Yb4H4Br3Cl (I4mm); GGA-PBEsol; mean electron effective mass: 0.60 m_e
Si5C3 (P3m1, trigonal), neutral V_Si (site 3 of 5), Si-rich limit, 32-atom supercell; HSE (remark: doubtful: it includes the strain energy of another functional's geometry); formation energy: -2.07 eV
MnTa2F12 (P-1, triclinic), nanosheet, 2 layers thick; SOGGA; ionization energy: 6.84 eV
LaCoPdSb2 (P4/nmm, tetragonal), (110) slab, 4.5 Å thick; GGA-PBEsol; work function: 3.81 eV
Bi2O2ClBr (P4mm, tetragonal), nanosheet, 1L; vdW-DF-cx; calculated smallest direct gap: 3.079 eV
MgCoZn11 (P-1, triclinic); rev-vdW-DF2; density of states within about 0.4 eV of the Fermi level: 0.344 states/eV per atom
In4GaPAs4 (Cm), (010) surface, 6.3 Å film; r2SCAN+rVV10; electron affinity: 4.54 eV
Sr3PtSn3 (P-1, triclinic); r²SCAN; lattice constant a: 4.820 Å; lattice constant b: 6.388 Å; lattice constant c: 15.10 Å
Li3BrI2 (Imm2, orthorhombic); optB86b-vdW (remark: doubtful); hole mass (harmonic mean over directions): 1.216 m_e
HfAgCuIn (F-43m); optB88-vdW; calculated band gap: 0.00 eV
TiSi3TaC5 (P3m1), Mo substituting for Ta, 1 in 4; r²SCAN; substitution energy: 0.92 eV
Mg2CdSe3 (C2/m, monoclinic); MACE-MPA-0 (machine-learned potential); formation energy: -0.98 eV/atom
ordered Hg0.75Zn0.25S, (010)-oriented film, around 8 Å in thickness, indices relative to the ordered structure's axes; GGA-PBEsol; calculated smallest direct gap: 1.001 eV
Cs2BaCd2O4 (C2/m); GGA-PBEsol; lowest optical phonon at the zone centre (negative if imaginary): 44.09 cm⁻¹
SrPbZn2O2S2 (P3m1, trigonal), nanosheet, 1L; rev-vdW-DF2 (remark: doubtful); electron affinity: 6.18 eV
CrRh3 (Pm-3m, cubic), Ga_Rh, 1 in every 24 substituted; GGA-PBEsol; lattice constant a: 3.743 Å; mean distance from the doped site to its 12 nearest neighbours: 2.669 Å; change in volume per atom: 0.313 %
Rh3In4 (R-3m, rhombohedral), neutral V_Rh (14-fold site), Rh-rich limit, 28-atom supercell; BEEF-vdW (remark: doubtful: it includes the strain energy of another functional's geometry); formation energy: 0.75 eV
Zr2Co2Sn (Cmmm), (100) surface, 7.8 Å film; DFT-LDA (remark: doubtful: it includes the strain energy of another functional's geometry); surface energy: 2.00 J/m2
Ta4Rh, (110)-oriented film, slab thickness ca. 10 Å, Miller indices {310} in the underlying cubic lattice, Ti substitution at the outermost Ta positions; GGA-PBEsol; density of states within about 0.2 eV of the Fermi level: 1.194 states/eV per atom
BaIr8P4 (I4/m, tetragonal); r²SCAN; lattice constant a: 10.39 Å; lattice constant c: 3.960 Å; density: 13.98 g/cm³; mean distance to the nearest neighbour: 2.360 Å; shortest distance between two atoms: 2.221 Å
SrMgSn (Pnma, orthorhombic), (100) slab, 16.2 Å thick; r2SCAN+rVV10; work function: 4.24 eV
HfSHBr (R3m, rhombohedral), nanosheet, 2 layers thick; MS1 (remark: doubtful: the result may have an error that comes from the set-up or the analysis); mean electron effective mass: 2.51 m_e
Hf3Pt2NiAl3 (P-62m, hexagonal); r²SCAN; formation energy: -0.97 eV/atom
PbTi3O7 (P21/m, monoclinic), Sb_Pb, 1 in every 4 substituted; r²SCAN; substitution energy: 1.28 eV
HfWN (P3m1), neutral W-on-Hf antisite, 27-atom cell; GGA-PBEsol; density of states within about 0.4 eV of the Fermi level: 0.402 states/eV per atom
Ca2RuH6 (Fm-3m); GGA-PBEsol; bulk modulus: 62 GPa
Sr5Au2Ga (Fmmm, orthorhombic), neutral V_Sr (4-fold site), simulation box of 32 atoms; r2SCAN+D3(BJ)-ATM; density of states within about 0.4 eV of the Fermi level: 0.696 states/eV per atom
Y6Ge2SnSe3 (P-1, triclinic), Sb_Ge, 1 in every 6 substituted; r²SCAN; density of states within about 0.4 eV of the Fermi level: 0.187 states/eV per atom
Fe4Co3Ni (Pmmm); SCAN+rVV10; density of states within about 0.4 eV of the Fermi level: 0.713 states/eV per atom; spin polarisation near the Fermi level: -62.18 %; largest spin moment on one atom: 3.035 μB
Sc5Co4Ga (P4/mmm), (110) surface, 4.4 Å film; HSEsol; calculated band gap: 0.00 eV
ZrTe3, neutral Zr-on-Te antisite (next to 4 Zr) in a sheet, 32-atom cell, Te-rich; r2SCAN+SOC (remark: doubtful: it includes the strain energy of another functional's geometry); formation energy: 5.04 eV
Rb2LiAlH6 (Fm-3m, cubic), (110) slab, 8.4 Å thick; HSE; electron affinity: 1.92 eV